Computed values

According to PBE0-D3(BJ)//ωB97X-D3(BJ), the electron-induced loss of a singly charged hydrogen cation from gas-phase SiH₃ leaving neutral SiH₂ and 2 free electrons (remark: not checked against measurements) has a 0 K thermochemical threshold energy of 16.67 eV.

At the r2SCAN-D4//ωB97X-D3(BJ) level, the gas-phase ion-pair formation e⁻ + Si(OH)(OEt)2 → Si(OEt)2⁺ + OH⁻ + e⁻ (remark: not checked against measurements) shows a 0 K thermochemical threshold energy of 9.94 eV.

At the ωB97M-V//ωB97X-D3(BJ) level, the gas-phase dissociative electron attachment e⁻ + YCl2(NEtMe) → YCl2 + NEtMe⁻ (remark: not checked against measurements) shows a 0 K thermochemical threshold energy of 3.23 eV.

At the ωB97M-V//ωB97X-D3(BJ) level, the reaction WCl₂Br₂(g) + e⁻ → WClBr₂⁻(g) + Cl(g) (remark: not checked against measurements) shows a 0 K thermochemical threshold energy of 1.79 eV.

According to CCSD(T)//ωB97X-D3(BJ), the electron-impact fragmentation of IrCl₂Br gas into the cation IrClBr⁺ and the atomic anion Cl⁻ (remark: not checked against measurements; a ground state's spin is unsure) has a 0 K thermochemical threshold energy of 8.75 eV.

According to r2SCAN-D4//ωB97X-D3(BJ), the electron-induced loss of a singly charged fluorine cation from gas-phase IrHF₃ leaving neutral IrHF₂ and 2 free electrons (remark: not checked against measurements) has a 0 K thermochemical threshold energy of 20.55 eV.

According to ωB97M-V//ωB97X-D3(BJ), the gas-phase dissociative electron attachment e⁻ + RuCpH(CO)2 → RuCp(CO)2 + H⁻ (remark: not checked against measurements) has a 0 K thermochemical threshold energy of 2.41 eV.

At the B2GP-PLYP-D3(BJ)//ωB97X-D3(BJ) level, the gas-phase dissociative ionization e⁻ + InHEt → InH + C2H5⁺ + 2 e⁻ (remark: not checked against measurements) shows a 0 K thermochemical threshold energy of 8.96 eV.

At the r2SCAN-D4//ωB97X-D3(BJ) level, the gas-phase ion-pair formation e⁻ + TiEtCl → TiCl⁻ + C2H5⁺ + e⁻ (remark: not checked against measurements) shows a 0 K thermochemical threshold energy of 9.82 eV.

According to r2SCAN-D4//ωB97X-D3(BJ), the gas-phase ion-pair formation e⁻ + PH2(OiPr) → PH2⁻ + OiPr⁺ (rearranged) + e⁻ (remark: not checked against measurements) has a 0 K thermochemical threshold energy of 7.67 eV.

At the PBE0-D3(BJ)//ωB97X-D3(BJ) level, the gas-phase ion-pair formation e⁻ + GaHMeCl → GaMeCl⁺ + H⁻ + e⁻ (remark: not checked against measurements) shows a 0 K thermochemical threshold energy of 9.58 eV.

At the B2GP-PLYP-D3(BJ)//ωB97X-D3(BJ) level, the gas-phase dissociative electron attachment e⁻ + HfCl2Br → HfCl2⁻ + Br (remark: not checked against measurements) shows a 0 K thermochemical threshold energy of 3.21 eV.

According to ωB97M-V//ωB97X-D3(BJ), the gas-phase dissociative ionization e⁻ + PEt3 → PEt2⁺ + C2H5 + 2 e⁻ (remark: not checked against measurements) has a 0 K thermochemical threshold energy of 10.31 eV.

At the r2SCAN-D4//ωB97X-D3(BJ) level, the reaction ZrCl₄(C₂H₄)(g) + e⁻ → ZrCl₄(g) + C₂H₄⁺(g) + 2e⁻ (remark: not checked against measurements) shows a 0 K thermochemical threshold energy of 10.36 eV.

According to B2GP-PLYP-D3(BJ)//ωB97X-D3(BJ), the gas-phase ion-pair formation e⁻ + iPr-amd → (CH3)2CHNC(CH3)N⁻ + iPr⁺ + e⁻ (parent molecule: the neutral radical of the N,N'-diisopropylacetamidinato ligand) (remark: not checked against measurements) has a 0 K thermochemical threshold energy of 8.47 eV.

According to ωB97M-V//ωB97X-D3(BJ), the gas-phase dissociative ionization e⁻ + SnHMe2 → SnHMe + CH3⁺ + 2 e⁻ (remark: not checked against measurements) has a 0 K thermochemical threshold energy of 11.46 eV.

According to PBE0-D3(BJ)//ωB97X-D3(BJ), the gas-phase dissociative ionization e⁻ + PtHMe3 → PtMe3 + H⁺ + 2 e⁻ (remark: not checked against measurements) has a 0 K thermochemical threshold energy of 15.88 eV.

According to r2SCAN-D4//ωB97X-D3(BJ), dissociative electron attachment to gas-phase WOCl₄(OH₂) producing WOCl₄⁻ and H₂O (remark: not checked against measurements) has a 0 K thermochemical threshold energy of -2.76 eV.

At the PBE0-D3(BJ)//ωB97X-D3(BJ) level, the gas-phase dissociative ionization e⁻ + MoEtCl → MoCl⁺ + C2H5 + 2 e⁻ (remark: not checked against measurements) shows a 0 K thermochemical threshold energy of 10.59 eV.

At the CCSD(T)//ωB97X-D3(BJ) level, the gas-phase dissociative electron attachment e⁻ + EtCp → C7H8⁻ (SMILES CCC1=CC=C[C]1) + H (parent molecule: ethylcyclopentadienyl radical) (remark: not checked against measurements) shows a 0 K thermochemical threshold energy of 3.15 eV.

According to r2SCAN-D4//ωB97X-D3(BJ), the gas-phase dissociative ionization e⁻ + CH2=CMeCOOMe → CH3C(CH2)CO2 + CH3⁺ + 2 e⁻ (parent molecule: methyl methacrylate) has a 0 K thermochemical threshold energy of 13.34 eV.

At the ωB97M-V//ωB97X-D3(BJ) level, the gas-phase dissociative electron attachment e⁻ + VEtCl3 → VEtCl2⁻ (rearranged) + Cl (remark: not checked against measurements) shows a 0 K thermochemical threshold energy of 1.09 eV.

According to CCSD(T)//ωB97X-D3(BJ), the CF₂ICF₂⁺ + I + 2e⁻ channel in electron ionization of gaseous CF₂ICF₂I (parent molecule: tetrafluoro-1,2-diiodoethane) has a 0 K thermochemical threshold energy of 10.70 eV.

At the r2SCAN-D4//ωB97X-D3(BJ) level, the dissociative attachment process e + SiClBrI₂ → Cl⁻ + SiBrI₂ in the gas phase (remark: not checked against measurements) shows a 0 K thermochemical threshold energy of 0.64 eV.